Calculations on a vacant scandium site in cubic O₃Sc₂ (Ia-3) (at the Sc site with 6 O neighbors (average distance 2.12 Å), spin moment 1 μB in the 0 charge state and 0 μB in the -1 charge state) with r2SCAN meta-GGA (remark: one charge is never the lowest (negative U); such values missed their lab check) yield a PL band width W(0 K) for electron capture by the 0 state of 0.65 eV.

Calculations on interstitial Mo in α-Al2O3 (R-3c) (net spin 2 μB at charge +2 and 1 μB at charge +1) with HISS (remark: such values missed their lab check) yield a PL band width W(0 K) for electron capture by the +2 state of 0.76 eV and an emission linewidth at 0 K for hole capture by the +1 charge state of 0.77 eV.

With HISS, we obtain for a nitrogen–tantalum defect pair (N_O–Ta_Hf) in monoclinic HfO₂ (on O bonded to 3 Hf at 2.08 Å on average, magnetization 1 μB per cell at charge +3 and 0 μB per cell at charge +2, not the lowest-energy form at charge +2) (remark: one charge is never the lowest (negative U); the pair isn't bound at some charges; the host also self-traps holes; such values missed their lab check) an emission linewidth at 0 K for hole capture by the +2 charge state of 0.58 eV.

Calculations on vanadium at the silicon position next to a vacant silicon site in 4H-CSi (Si_h–Si_k site pair, M(q = 0) = 1 μ_B, M(q = -1) = 2 μ_B) with HSE06 hybrid DFT (remark: the same atoms are lower as another defect; the spin is unsure; may be a broken-symmetry spin state; such values missed their lab check) yield a PL band width W(0 K) for electron capture by the 0 state of 0.33 eV and an emission linewidth at 0 K for hole capture by the -1 charge state of 0.33 eV.